Simulation summary

At the PBE0-D3(BJ)/SMD//B3LYP-D4 with no outer waters and a literature proton hydration energy level, the aqueous-phase deprotonation reaction CH6N⁺ → CH5N + H⁺ (ligand, in any protonation state: methylamine) (remark: the same calculation in ωB97M-V/SMD missed its lab check; the method's mean absolute error on like measurements is 3.8 log units) shows a pKa (25 °C) of 10.2. According to DLPNO-CCSD(T)/CBS//B3LYP-D4 plus ωB97M-V/SMD solvation with no outer waters and a literature proton hydration energy, the aqueous equilibrium [VO2(OH)2]⁻ ⇌ [VO3(OH)]²⁻ + H⁺ (remark: the same calculation in ωB97M-V/SMD missed its lab check; the method's mean absolute error on like measurements is 4.4 log units; a large T1 diagnostic) has a pKa (25 °C) of 16.7. At the ωB97M-V/SMD//B3LYP-D4 with no outer waters and a literature proton hydration energy level, the loss of H⁺ from the neutral complex [Sn(OH)2(H2O)] to give [Sn(OH)3]⁻ in water (remark: this method missed its lab check; the method's mean absolute error on like measurements is 4.1 log units) shows a pKa (25 °C) of 6.8 and a standard reaction Gibbs energy at 25 °C of 38.6 kJ mol⁻¹. According to ωB97M-V/SMD//B3LYP-D4 with no outer waters and a literature proton hydration energy, the aqueous equilibrium C2H5NO2 ⇌ C2H4NO2⁻ + H⁺ (ligand, in any protonation state: acetohydroxamate) (remark: this method missed its lab check; the method's mean absolute error on like measurements is 3.0 log units) has a pKa (25 °C) of 13.8 and a standard reaction Gibbs energy at 25 °C of 78.9 kJ mol⁻¹. At the r2SCAN-D4/SMD//B3LYP-D4 with 12 explicit outer waters level, the aqueous equilibrium [WO(C2O4)(OH)2(H2O)] ⇌ [WO2(C2O4)(OH)(H2O)]⁻ + H⁺ (ligand, in any protonation state: oxalate) (remark: the same calculation in ωB97M-V/SMD missed its lab check; the method's mean absolute error on like measurements is 2.6 log units; a species often fell apart among outer waters; a structure keeps a stray imaginary mode) shows a pKa (25 °C) of -2.7. According to PBE0-D3(BJ)/SMD//B3LYP-D4 with no outer waters and a literature proton hydration energy, the aqueous-phase deprotonation reaction [Fe(H2O)6]²⁺ → [Fe(OH)(H2O)5]⁺ + H⁺ (remark: the same calculation in ωB97M-V/SMD missed its lab check; the method's mean absolute error on like measurements is 4.1 log units) has a pKa (25 °C) of 9.1. According to ωB97M-V/SMD//B3LYP-D4 with no outer waters and a literature proton hydration energy, the aqueous equilibrium C4H4O5²⁻ ⇌ C4H3O5³⁻ + H⁺ (ligand, in any protonation state: L-malate) (remark: this method missed its lab check; the method's mean absolute error on like measurements is 3.0 log units) has a pKa (25 °C) of 26.8 and a standard reaction Gibbs energy at 25 °C of 153.2 kJ mol⁻¹. According to ωB97M-V/SMD//B3LYP-D4 with no outer waters and a literature proton hydration energy, the aqueous equilibrium [LaF5]²⁻ + H2O ⇌ [LaF5(OH)]³⁻ + H⁺ (remark: this method missed its lab check; the method's mean absolute error on like measurements is 4.1 log units) has a pKa (25 °C) of 19.3 and a standard reaction Gibbs energy at 25 °C of 109.9 kJ mol⁻¹.